Computed values

When InGaZnO4:Si (R3m, 25% substitution on the Ga site, [Si] = 3.1×10²¹ cm⁻³) (crystalline, separate Ga and Zn layers, periodic dopants (q = 0), undoped r2SCAN cell, w/o SOC) is calculated with LAK on r2SCAN geometries (remark: not checked against measurements), the EV(doped) − EV(undoped) with the host cores aligned is -0.133 eV, the spectral weight PKm(k) of the valence band edge state is 95 %, the Si character of the VBM is 0.1 %, the host-core-aligned shift of the conduction band minimum (CBM) with doping is -0.115 eV, the unfolded spectral weight of the conduction band minimum is 97 % and the Si character at the bottom of the conduction band is 3.3 %. We ran PBE0-D3(BJ)//ωB97X-D3(BJ) on the reaction CH2ClCH2Cl(g) → CH2ClCH2(g) + Cl(g) (parent molecule: 1,2-dichloroethane) (remark: not checked against measurements) and found that its bond dissociation energy (BDE) at 0 K is 3.50 eV. When interstitial Cl in C [Fd-3m] (charge -1, no free-carrier scattering, 1e20 defects/cm³, 300 K, relaxation-time approximation) is calculated with PBEsol (partly with r2SCAN force constants) + T-matrix and Boltzmann transport (remark: the same calculation in r2SCAN missed its lab check on dopants that give free carriers; from a small supercell, whose images affect the defect strongly), the frequency at which the cumulative κL reaches 50% of its total is 4.7 THz and the phonon mean free path (MFP) at which cumulative κ reaches 50% of the total is 2100 nm. When an O-vacancy defect close to the Al2O3-on-GaAs(001) interface (GaAs termination: As) (1.8 Å into the amorphous Al2O3 from interface 1, the upper As-terminated (001) face of GaAs against Al2O3, total charge +1, reaction: H in the O vacancy → the vacancy + H on a nearby anion) is calculated with r2SCAN + transition-state theory with a kT/h prefactor (remark: one path at one site in one model; not checked against measurements), the log10 of the ZPE-corrected forward rate constant in s⁻¹ at 125 °C is -11.6, the log10 of the ZPE-corrected forward rate constant in s⁻¹ at 400 °C is -1.4, the zero-point-corrected log10 of the reverse reaction rate in s⁻¹ at 125 °C is 4.6 and the zero-point-corrected log10 of the reverse reaction rate in s⁻¹ at 400 °C is 8.3. We ran DFT-r2SCAN on F bound to the Ta vacancy in TaN (tantalum nitride) [P-6m2] (F with 2 Ta and 4 N neighbors, including Ta vacancy formation, chemical potentials from gaseous F2 for F and the pure element for Ta) (remark: not checked against measurements) and found that its solution energy E_sol excluding zero-point energy is 1.09 eV and its zero-point-corrected energy of solution ΔE_sol is 1.15 eV. When gaseous Nb(SH)5 (name: pentakis(sulfanyl)niobium) is calculated with B2GP-PLYP-D3(BJ)//ωB97X-D3(BJ) (remark: not checked against measurements), the vertical IP is 8.96 eV, the adiabatic ionization energy (AIE) including structural rearrangement of the cation is 8.49 eV, the EA (vertical) is 1.99 eV, the adiabatic electron affinity EA_ad is 2.78 eV and the E(neutral) − E(anion) at the anion's equilibrium geometry is 3.17 eV. When SiCl2N(CH3)2* → N(CH3)2* + SiCl2* on Si-terminated IrSi(011) (b < a < c) is calculated with harmonic transition-state theory on rev-vdW-DF2 (remark: this method missed its lab check on barriers), the log10 of the rate constant of the forward reaction in s⁻¹ at 200 °C is 8.4, the log10 of the rate constant of the forward reaction in s⁻¹ at 300 °C is 9.3, the log10 of the rate constant of the forward reaction in s⁻¹ at 400 °C is 9.9 and the base-10 logarithm of the per-site reverse rate constant in s⁻¹ at 300 °C and unit coverages is 8.8. We ran r2SCAN-D4/SMD//B3LYP-D4 with no outer waters on the aqueous conversion of [Ta(CHO2)(OH)4(H2O)] (distorted octahedral, singlet, ligand bound by 1 carboxyl O) to [Ta(CHO2)(OH)4] (octahedral, singlet, ligand bound by 2 carboxyl O) (balanced by liquid water; ligand, in any protonation state: formate) (remark: not checked against measurements) and found that its ΔG° at 25 °C is 17.4 kJ mol⁻¹. When the gas-phase ion-pair formation e⁻ + HfCp2Me → HfCpMe⁺ + Cp⁻ + e⁻ is calculated with PBE0-D3(BJ)//ωB97X-D3(BJ) (remark: not checked against measurements), the reaction threshold energy from thermochemistry at 0 K is 8.85 eV. We ran HISS + one-dimensional multiphonon theory with HSE06 coupling on Be on C's site in 4H-SiC [P63mc] (on the quasi-cubic site of C, net spin 2 μB at charge 0 and 1 μB at charge -1) (remark: the same atoms are lower as another defect; the spin is unsure; from an extrapolated curve; other routes probably dominate; such values missed their lab check badly, and real capture can be far faster) and found that its electron capture cross section by direct multiphonon emission at 300 K for the defect in charge state 0 is 2.5e-21 cm² and its direct multiphonon hole capture cross-section at 300 K, charge state -1 is 6.5e-21 cm². When Y-substituted wurtzite Zn0.67Mg0.33O (cation-site fraction 12.5%) with compensating cation vacancies (cation-site fraction 6.25%) (zero stress, single Zn23Mg16Y6O48 SQS, monodomain state) is calculated with DFT-PBEsol (remark: the same calculation in r2SCAN+rVV10 missed its lab check; uncertain, as one strain is very soft), the piezoelectric strain coefficient d33 is 23.4 pm/V, the piezoelectric strain coefficient d31 is -10.2 pm/V and the piezoelectric strain coefficient d15 is -13.0 pm/V. We ran LAK + Boltzmann transport with a constant mean free path on β-W-type Nb3In (crystal structure from r2SCAN) (remark: the same calculation in r2SCAN missed its lab check; the lattice has imaginary phonons at 295 K in one or more functionals; the mean Hall coefficient's sign depends on the scattering that is assumed) and found that its low-field ordinary Hall constant at 295 K (positive if hole-like) is -0.616 ×10⁻¹⁰ m³/C.